DFT results

Compound	Space group	Case	Functional	Work function [eV]
Cu$_{7}$Ge (001)	Pmmn	-	r2SCAN	4.71
Lu3Pd	Pnma	(110) surface	r2SCAN	3.52
BeOZr$_{3}$ (130)	Cmcm	-	r2SCAN	3.77
Pd$_{3}$SrZn$_{2}$ (20$\bar{2}$1)	P6/mmm	-	r2SCAN	3.59
GaNSr$_{2}$ (010)	Pnma	-	r2SCAN	2.44
LaNi2As2	P4/nmm	(101) surface, no spin	r2SCAN	2.93
Mo$_{3}$N$_{2}$ (010)	Immm	-	r²SCAN+rVV10	4.58
Ge$_{3}$Rh$_{2}$ (0001)	P6$_{3}$/mmc	-	r2SCAN	4.40
PdAuIn2	P-3m1	(10-10) surface	RPBE	3.75
AsCo (10$\bar{1}$0)	P6$_{3}$/mmc	-	r²SCAN+rVV10	5.15
GaZnZr$_{6}$ (110)	Pm$\bar{3}$	-	r2SCAN	3.55
Hg$_{2}$In$_{2}$S (01$\bar{1}$2)	R$\bar{3}$m	-	r²SCAN+rVV10	4.07